Simulation summary

Formula  Space group  System  Method  Remark  Average electron effective mass [m_0]
Hf2SnSSe5  P3m1  +2% biaxial strain in the (0001) plane, other dimensions held  r2SCAN+rVV10  -  0.47
Nb2Co2GaBi  I-42d  -  vdW-DF2  doubtful  0.47
C9H5N  P-1  +0.75% biaxial strain in the (001) plane  rVV10  -  2.02
In2AlAs3  Imm2  -  LDA  -  0.03
C12H16Cl4N2O6Pt  P-1  at 8 GPa  LDA  -  0.90
antimonyl bromide  P4/nmm  +4.5% biaxial strain in the (001) plane, other dimensions held  r2SCAN+D3(BJ)  -  0.35
SrPdAs2O6  R3m  -  r2SCAN  -  1.04
C4H7N3Te2  P21/c  -  r2SCAN+rVV10  doubtful: the cells may differ in a second way, such as a distortion that only some of them made, so their differences needn't come from the stated change  0.34
Y3TaO7  Cmcm  -3% biaxial strain in the (010) plane  PBEsol  doubtful  1.17
TlNa4Cl5  Immm  -  r2SCAN  -  0.97
LiP3O8  C2/m  -  mBEEF  -  0.73
HfMo2Se8  P-3m1  -  OFR2  doubtful  0.80